Computed values

With r2SCAN meta-GGA, we obtain for a freestanding sheet of S8SnTi3 a CBM depth below vacuum of 6.24 eV.
With BLYP, we obtain for monoclinic Cl2CuFV (space group #12) (external pressure of 6 GPa) a calculated band gap of 0.55 eV.
Calculations on orthorhombic FeNiPd (space group #44) with MACE-MPA-0 (machine-learned potential) yield a formation energy from the elements of -0.04 eV/atom.
With DFT-LDA, we obtain for tetragonal Ga3HfNi12 (space group #123) (+2% biaxial (001) strain at constant perpendicular cell length) (remark: doubtful) a near-Fermi-level density of states (DOS, window half-width ≈ 0.4 eV) of 0.787 states/eV per atom and an electron spin polarization in an energy window around E_F of -5.28 %.